Calculated properties

According to r2SCAN+U, Ag2ScCrO4 (silver scandium chromium oxide) (space group R-3m, #166) has a cell volume per atom of 12.9 Å³ per atom. According to r2SCAN, Li7DyS5 (space group P2/m) (remark: 4f levels left out) has a calculated smallest direct gap of 2.92 eV. According to r2SCAN+rVV10, BaBi2O4Cl (space group P4/mmm, #123) has a D_calc of 7.28 g/cm^3, a cohesion energy of 4.17 eV atom⁻¹ and a DOS at the Fermi level of 0.48 per eV per atom. According to r2SCAN, Ba2BiUO6 (space group R-3) has a D_calc of 7.90 g/cm^3, a ΔE vs. competing phases of 17 meV per atom and a cohesion energy of 5.78 eV atom⁻¹.